Compound & Case & Theory & Remark & C–H distance in the transition state, breaking bond [Å] & abs(ν$_{imag}$) at the TS, rigid slab [cm-1] & Q$_{ads}$^TS (Bader, net) [e] & ΔZPE‡ (forward) [eV] \\
\hline
reaction Ru(CH3)Cp(CO)2* → Ru(CH2)Cp(CO)2* + H* on Ru(0001) precovered with 6.3 CH3 per nm² & slab cell with a surface area of 1.59 nm² & rev-vdW-DF2 & the barrier may be too high, as the path starts above the reactants' lowest state; the layer rearranges into a higher form than its reference, and a lower one may exist; the search may have missed a lower arrangement of the layer & 1.47 & 737 & -0.98 & -0.15 \\
loss of one H atom from adsorbed (CH3)2NNH2 to the Rh(111) surface, leaving CH3N(CH2)NH2* and H*, at a NH precoverage of 7.9 per nm² & surface cell area 1.01 nm² & rev-vdW-DF2 & the barrier may be too high, as the path starts above the reactants' lowest state & 1.64 & 903 & 0.03 & -0.16 \\
the reaction CH3CHCH2* → CH3CCH2* + H* on Al-terminated NiAl(100) & - & rev-vdW-DF2 & - & 1.96 & 608 & -1.66 & -0.20 \\
Ir(100): cyclo[CH(O)CHCH$_2$CH$_2$CHCH]* → cyclo[CH(O)CHCHCH$_2$CHCH]* + H* & - & rev-vdW-DF2 & - & 1.27 & 133 & -0.47 & -0.12 \\
Pt(111): cyclo[CH$_2$CH$_2$CH$_2$CH$_2$CH$_2$CH$_2$]* → cyclo[CH$_2$CH$_2$CH$_2$CH$_2$CH$_2$CH]* + H* & - & rev-vdW-DF2 & - & 1.60 & 854 & 0.25 & -0.10 \\
reaction chd* → cyclo[CH2CHCHCHCHCH]* + H* on Mo(110) precovered with 2.3 (Cp) per nm² & 1.75 nm² cell, chd: 1,3-cyclohexadiene & rev-vdW-DF2 & - & 1.50 & 839 & -1.11 & -0.11 \\
the reaction CH3C(CH)NH2* → CH2C(CH)NH2* + H* on Al/Cu-terminated θ-CuAl2(101) & - & rev-vdW-DF2 & - & 1.85 & 573 & -1.48 & -0.18 \\
decomposition of CH$_3$CH(CH$_2$)NCHCH* into CH$_3$C(CH$_2$)NCHCH* and H* over Ni/Si-terminated NiSi(010) (lattice constants ordered b < a < c) & - & rev-vdW-DF2 & - & 1.75 & 277 & -1.86 & -0.16 \\